First-principles data

r²SCAN+rVV10 predicts that BuOH adsorbed on bare β-Mo2N(001) (associative (non-dissociative) adsorption at 0.69 nm⁻²) (remark: the surface is metastable, as it has a lower form) has a deformation energy of the surface of 0.08 eV, a deformation energy of the adsorbate of 0.06 eV, an interaction energy of the deformed adsorbate and surface of -1.54 eV and a nonlocal dispersion term of the adsorption energy of -0.50 eV.

r²SCAN + T-matrix and Boltzmann transport predicts that the Clᵢ defect in 3C-carborundum (space group F4̄3m) (charge state +1, free-carrier scattering neglected, defect concentration 1 × 10²⁰ cm⁻³) (remark: this method missed its lab check on dopants that give free carriers; the defect's scattering is probably a little low) has a mean phonon-defect scattering rate from the force-constant change alone (2 THz) of 0.085 ns⁻¹, a mean phonon-defect scattering rate from the force-constant change alone (3 THz) of 0.50 ns⁻¹, a mean phonon-defect scattering rate from the force-constant change alone (4 THz) of 2.0 ns⁻¹, a mean phonon-defect scattering rate from the force-constant change alone (6 THz) of 19 ns⁻¹, a mean phonon-defect scattering rate from the force-constant change alone (8 THz) of 110 ns⁻¹ and a mean phonon-defect scattering rate from the force-constant change alone (12 THz) of 83 ns⁻¹.

DFT-r2SCAN gives H at the coincidence interface of Mo(110) with N-terminated TiN(111) (one solute atom per 0.98 nm², matched at 14:13 surface cells, rotated by 0.8°, TiN strained by 0.2% and -2.7%) (remark: not checked against measurements; an idealized interface, with no sites tried inside the TiN) a segregation energy from an interstitial site in bulk Mo (negative if bound) (most stable site) of -0.75 eV.

r²SCAN on HSE06 geometries gives V(O)–V(Si) in disilicon dinitride oxide (space group Cmc2₁) (charge -1, spin 1/2, about C1 symmetry, nucleus: O with 2 Si at 1.61 to 1.63 Å, 2.79 Å from the atom with the most spin) a quadrupole coupling eQVzz/h of ¹⁷O of -5.18 MHz and a net spin on the atom (in its Voronoi cell) of -0.001 electrons.